{"compound": "Fe3Pd2CuSb3(001)", "space_group": "Cmme, no. 67", "method": "r2SCAN", "r²SCAN adsorption energy of H [eV]": 0.53, "r2SCAN Ead(CO) [eV]": -0.68, "ΔE(H*) − ΔE(CO*) computed with r2SCAN [eV]": 1.21}
{"compound": "Mn3InC(100)", "space_group": "Pm-3m, no. 221", "method": "r2SCAN", "r²SCAN adsorption energy of H [eV]": 0.01, "r2SCAN Ead(CH3) [eV]": 0.81, "ΔE(H*) − ΔE(CH3*) computed with r2SCAN [eV]": -0.80}